Computed values

Crystal; Theory; Remark; Result
amorphous Ni–Ti–B alloy (79 at.% Ni, 14 at.% Ti and 7 at.% B); r²SCAN; a learned potential made the glass; "density 8.167 g/cm³; mean coordination 12.1; mean bond length 2.483 Å; formation energy -0.150 eV/atom"
a-(In0.58Ga0.42)2O3; r²SCAN; a learned potential made the glass; static dielectric constant 14.2
a-Al-Hf-O-N (cation ratio Al:Hf = 89:11, N/(N+O) = 0.19); r²SCAN with HSE06's shift; a learned potential made the glass; "calculated Tauc gap 4.83 eV; refractive index at 633 nm 1.825"
amorphous Zr73Ni22Cu5; r²SCAN; a learned potential made the glass; "density 6.961 g/cm³; mean coordination 12.3; mean bond length 3.047 Å; formation energy -0.101 eV/atom"
a-As–Te (41 at.% As and 59 at.% Te); r²SCAN+D3; a learned potential made the glass; formation energy 0.110 eV/atom
a-SiAlTiOx (Si:Al:Ti = 61:31:8); r²SCAN with HSE06's shift; a learned potential made the glass; "calculated Tauc gap 4.38 eV; refractive index at 633 nm 1.571"
amorphous silicon lanthanum oxide (La/(Si+La) = 0.1); r²SCAN; a learned potential made the glass; formation energy -2.982 eV/atom
a-BaGeLaOx (Ba:Ge:La = 39:38:23); r²SCAN with HSE06's shift; a learned potential made the glass; "calculated Tauc gap 5.15 eV; refractive index at 633 nm 1.856"
a-Zn-In-Sn-O (cation ratio Zn:In:Sn = 41:38:21); r²SCAN+rVV10; a learned potential made the glass; "density 6.495 g/cm³; Young's modulus 107 GPa; mean coordination of the cations 5.16; mean bond length 2.081 Å; formation energy -1.70 eV/atom"
amorphous Ge19As15Se66; r²SCAN with HSE06's shift; a learned potential made the glass; refractive index at 1550 nm 2.535
amorphous hafnium zirconium silicon oxide (Zr/(Hf+Zr+Si) = 0.29, Si/(Hf+Zr+Si) = 0.2); r²SCAN with HSE06's shift; a learned potential made the glass; "calculated Tauc gap 5.45 eV; refractive index at 633 nm 1.994"
a-ZnGaHfOx (Zn:Ga:Hf = 60:22:18); r²SCAN with HSE06's shift; a learned potential made the glass; refractive index at 633 nm 1.988
a-Si-Al-O-N (cation ratio Si:Al = 58:42, N/(N+O) = 0.34); r²SCAN+rVV10; a learned potential made the glass; "density 2.925 g/cm³; Young's modulus 152 GPa; mean coordination of the cations 4.14; mean bond length 1.749 Å; formation energy -2.33 eV/atom"
a-Ge–Si–Sb–Se (37 at.% Ge, 28 at.% Si, 5 at.% Sb and 30 at.% Se); r²SCAN with HSE06's shift; "a learned potential made the glass; this method failed a lab check: Tauc gap, between like materials"; calculated Tauc gap 0.822 eV
a-NbTeOx (Nb:Te = 25:75); r²SCAN+rVV10; a learned potential made the glass; "density 5.274 g/cm³; Young's modulus 52.6 GPa; mean coordination of the cations 4.47; mean bond length 1.966 Å; formation energy -1.58 eV/atom"
a-Zr-Al-O-N (cation ratio Zr:Al = 89:11, N/(N+O) = 0.12); r²SCAN; a learned potential made the glass; static dielectric constant 23.3